According to r2SCAN+rVV10, BaLaPt2Sb2 [No. 164] has a unscreened plasma energy of free electrons of 3.34 eV, a least unscreened plasma energy over polarisations of 0.48 eV, a lowest plasmon of 11.76 eV, a sunlight absorbed by an opaque piece of 54 %, a daylight through a 10 nm film of 49 % and a width of hyperbolic range of 0.23 eV. According to r2SCAN, AuSb [No. 225] has a unscreened plasma energy of free electrons of 9.93 eV, a lowest plasmon of 9.61 eV, a plasmonic quality −ε1/ε2 at 633 nm of 1.3, a sunlight absorbed by an opaque piece of 16 %, a daylight through a 10 nm film of 17 % and a mean interband ε2 from 800 to 2500 nm of 24. At the r2SCAN level, La2RhAu [No. 38] shows a unscreened plasma energy of free electrons of 4.09 eV, a least unscreened plasma energy over polarisations of 3.47 eV, a lowest plasmon of 11.29 eV, a plasmonic quality −ε1/ε2 at 633 nm of 0.16, a sunlight absorbed by an opaque piece of 43 % and a daylight through a 10 nm film of 28 %. At the r2SCAN level, DyCuPb [P63/mmc] shows a unscreened plasma energy of free electrons of 3.16 eV, a least unscreened plasma energy over polarisations of 2.24 eV, a lowest plasmon of 13.27 eV, a plasmonic quality −ε1/ε2 at 633 nm of 0.25, a sunlight absorbed by an opaque piece of 46 % and a daylight through a 10 nm film of 33 %. According to r2SCAN, Ca2Mg3Ir2Ga [Cm] has a unscreened plasma energy of free electrons of 3.54 eV, a least unscreened plasma energy over polarisations of 2.78 eV, a lowest plasmon of 12.24 eV, a plasmonic quality −ε1/ε2 at 633 nm of 0.33, a sunlight absorbed by an opaque piece of 39 % and a daylight through a 10 nm film of 30 %. At the r2SCAN level, PtAuZn [No. 10] shows a unscreened plasma energy of free electrons of 6.68 eV, a least unscreened plasma energy over polarisations of 5.79 eV, a plasmonic quality −ε1/ε2 at 633 nm of 0.50, a sunlight absorbed by an opaque piece of 33 %, a daylight through a 10 nm film of 27 % and a width of hyperbolic range of 0.00 eV. According to r2SCAN, ScCuZn2 [Cmcm] has a unscreened plasma energy of free electrons of 4.58 eV, a least unscreened plasma energy over polarisations of 3.93 eV, a lowest plasmon of 13.10 eV, a plasmonic quality −ε1/ε2 at 633 nm of 0.19, a sunlight absorbed by an opaque piece of 36 % and a daylight through a 10 nm film of 21 %. At the r2SCAN level, ScMgRhAu [F-43m] shows a unscreened plasma energy of free electrons of 6.75 eV, a lowest plasmon of 7.00 eV, a plasmonic quality −ε1/ε2 at 633 nm of 0.81, a sunlight absorbed by an opaque piece of 32 %, a daylight through a 10 nm film of 47 % and a mean interband ε2 from 800 to 2500 nm of 20. According to r2SCAN, Y6Zn23C [No. 225] has a unscreened plasma energy of free electrons of 3.65 eV, a lowest plasmon of 12.97 eV, a plasmonic quality −ε1/ε2 at 633 nm of 0.04, a sunlight absorbed by an opaque piece of 39 %, a daylight through a 10 nm film of 19 % and a mean interband ε2 from 800 to 2500 nm of 39. According to r2SCAN, LaPd2P [No. 63] has a unscreened plasma energy of free electrons of 3.38 eV, a least unscreened plasma energy over polarisations of 3.03 eV, a lowest plasmon of 12.90 eV, a sunlight absorbed by an opaque piece of 50 %, a daylight through a 10 nm film of 38 % and a width of hyperbolic range of 0.00 eV. At the r2SCAN level, La3Ag11 [No. 71] shows a unscreened plasma energy of free electrons of 3.54 eV, a least unscreened plasma energy over polarisations of 3.00 eV, a lowest plasmon of 9.03 eV, a plasmonic quality −ε1/ε2 at 633 nm of 0.73, a sunlight absorbed by an opaque piece of 34 % and a daylight through a 10 nm film of 37 %. At the r2SCAN level, Ca5Mg2Al [No. 55] shows a unscreened plasma energy of free electrons of 2.82 eV, a least unscreened plasma energy over polarisations of 2.58 eV, a lowest plasmon of 9.72 eV, a plasmonic quality −ε1/ε2 at 633 nm of 1.1, a sunlight absorbed by an opaque piece of 29 % and a daylight through a 10 nm film of 47 %. According to r2SCAN, Mg5Ge2Bi2 [Cmce] has a unscreened plasma energy of free electrons of 3.15 eV, a least unscreened plasma energy over polarisations of 1.91 eV, a lowest plasmon of 14.15 eV, a sunlight absorbed by an opaque piece of 44 %, a daylight through a 10 nm film of 15 % and a width of hyperbolic range of 0.00 eV. At the r2SCAN level, Zr6NbBi2 [No. 189] shows a unscreened plasma energy of free electrons of 2.12 eV, a least unscreened plasma energy over polarisations of 2.06 eV, a lowest plasmon of 16.74 eV, a plasmonic quality −ε1/ε2 at 633 nm of 0.06, a sunlight absorbed by an opaque piece of 42 % and a daylight through a 10 nm film of 22 %. At the r2SCAN level, V4W4Mo3 [I4/mmm] shows a unscreened plasma energy of free electrons of 6.54 eV, a least unscreened plasma energy over polarisations of 5.81 eV, a lowest plasmon of 15.45 eV, a plasmonic quality −ε1/ε2 at 633 nm of 0.08, a sunlight absorbed by an opaque piece of 35 % and a daylight through a 10 nm film of 18 %. At the r2SCAN level, BaMgPdAu [R3m] shows a unscreened plasma energy of free electrons of 4.02 eV, a least unscreened plasma energy over polarisations of 2.67 eV, a lowest plasmon of 6.86 eV, a plasmonic quality −ε1/ε2 at 633 nm of 0.66, a sunlight absorbed by an opaque piece of 41 % and a daylight through a 10 nm film of 46 %.